With PET-OMAD-S (machine-learned potential), we obtain for Ta₂TiVC₄ (P2/m) ((010) plane strained biaxially by +1%) an energy relative to the unstrained cell of 3.378 meV/atom and a mean in-plane stress, positive in tension of 5.319 GPa.
Calculations on a nanosheet of LiSbSe₂ (under an in-plane biaxial strain of -1%) with MACE-MPA-0+D3(BJ) (machine-learned potential) yield an energy relative to the unstrained cell of 1.543 meV/atom and a mean in-plane stress, positive in tension of -1.237 N/m.
With PET-MAD-S 1.6 (machine-learned potential), we obtain for ordered Mg₀.₅Cd₀.₅Te (P3m1) ((0001) plane strained biaxially by -0.75%) an energy relative to the unstrained cell of 0.824 meV/atom and a mean in-plane stress, positive in tension of -0.500 GPa.
Calculations on HfZrO4 (P-4m2) (+3% uniaxial strain along [110]) with PBE yield an energy relative to the unstrained cell of 12.30 meV/atom and a uniaxial stress, positive in tension of 11.81 GPa.
Calculations on ordered W₀.₅Mo₀.₅ (R3) ((10-10) biaxial strain, ε_∥ = -3.6%, ε_⊥ = 0) with MACE-MPA-0 (machine-learned potential) yield an energy relative to the unstrained cell of 88.85 meV/atom and a mean in-plane stress, positive in tension of -28.32 GPa.
Calculations on antifluorite Li₂S (Fm-3m) ((001) plane strained biaxially by -2%) with CHGNet 0.3.0+D3(BJ) (machine-learned potential) yield an energy relative to the unstrained cell of 2.330 meV/atom and a mean in-plane stress, positive in tension of -1.389 GPa.
Calculations on Ba2SnTiO6 (P4/mmm) (-1.5% biaxial strain in the (110) plane) with rigid-ion Morse (force field) yield an energy relative to the unstrained cell of 4.909 meV/atom and a mean in-plane stress, positive in tension of -4.009 GPa.
Calculations on MgPbS2 (Pmmn) (-1% uniaxial strain along [100]) with PBEsol yield an energy relative to the unstrained cell of 0.632 meV/atom and a uniaxial stress, positive in tension of -0.903 GPa.
Calculations on a sheet of BiSbSe2Te (+4% uniaxial strain along a shortest lattice vector) with PBE+D3(BJ) yield an energy relative to the unstrained cell of 7.723 meV/atom and a uniaxial stress, positive in tension of 2.106 N/m.
Calculations on MnIn2TiO6 (P-6m2) (-1% uniaxial strain along [11-20]) with MACE-MPA-0 (machine-learned potential) yield an energy relative to the unstrained cell of 0.422 meV/atom and a uniaxial stress, positive in tension of -1.076 GPa.
Calculations on double perovskite Cs₂AgInF₆ (Fm-3m) (+3% strain applied along the [001] axis) with r²SCAN yield an energy relative to the unstrained cell of 1.778 meV/atom and a uniaxial stress, positive in tension of 1.159 GPa.
With PET-OMAD-S+D3(BJ) (machine-learned potential), we obtain for In₅GaTe₂Se₄ (P3m1) ((0001) plane strained biaxially by +3.6%) an energy relative to the unstrained cell of 15.77 meV/atom and a mean in-plane stress, positive in tension of 2.355 GPa.
Calculations on periclase (MgO) ((111) plane strained biaxially by +1.6%) with PBE yield an energy relative to the unstrained cell of 5.312 meV/atom and a mean in-plane stress, positive in tension of 5.707 GPa.
With MACE-MPA-0 (machine-learned potential), we obtain for Fe2Co2PdNi3 (Pmm2) (+3% biaxial strain in the (001) plane, other dimensions held) an energy relative to the unstrained cell of 24.78 meV/atom and a mean in-plane stress, positive in tension of 10.29 GPa.
Calculations on PtNiGe₂ (Pmc2₁) ((001) plane strained biaxially by -2.4%) with PET-OMat-S (machine-learned potential) yield an energy relative to the unstrained cell of 7.167 meV/atom and a mean in-plane stress, positive in tension of -3.257 GPa.
With MACE-MPA-0 (machine-learned potential), we obtain for YLuSe₂F₂ (R-3m) ((0001) plane strained biaxially by -1.6%) an energy relative to the unstrained cell of 5.411 meV/atom and a mean in-plane stress, positive in tension of -2.568 GPa.
Calculations on zinc-blende GaAs (F-43m) (-3% uniaxial strain along [001]) with Tersoff (force field) yield an energy relative to the unstrained cell of 6.034 meV/atom and a uniaxial stress, positive in tension of -2.772 GPa.
With PBE, we obtain for hexagonal Lu₂O₃ (+0.8% strain applied along the [0001] axis) an energy relative to the unstrained cell of 0.306 meV/atom and a uniaxial stress, positive in tension of 1.139 GPa.
Calculations on a sheet of GaTe (+1% uniaxial strain in its plane, at right angles to a shortest lattice vector) with PBEsol+D3 (remark: doubtful: it includes the strain energy of another functional's geometry) yield an energy relative to the unstrained cell of 1.135 meV/atom.
Calculations on GaAl2BP4 (Pm) (-2% biaxial strain in the (001) plane) with PBE yield an energy relative to the unstrained cell of 7.666 meV/atom and a mean in-plane stress, positive in tension of -3.372 GPa.
Calculations on beta-quartz SiO₂ ((0001) plane strained biaxially by -3%) with PBE+D3(BJ) yield an energy relative to the unstrained cell of 9.342 meV/atom and a mean in-plane stress, positive in tension of -3.621 GPa.
Calculations on Li₈WO₆ (R-3) ((0001) plane strained biaxially by +1.5%) with PBEsol yield an energy relative to the unstrained cell of 2.214 meV/atom and a mean in-plane stress, positive in tension of 2.985 GPa.
With LDA, we obtain for beta-InSe ((0001) biaxial strain, ε_∥ = +1.6%, ε_⊥ = 0) an energy relative to the unstrained cell of 4.066 meV/atom and a mean in-plane stress, positive in tension of 1.369 GPa.
With PET-OMAD-S (machine-learned potential), we obtain for Na8IrPtO8 (P4/m) (+1.2% uniaxial strain along [110]) an energy relative to the unstrained cell of 0.502 meV/atom and a uniaxial stress, positive in tension of 0.984 GPa.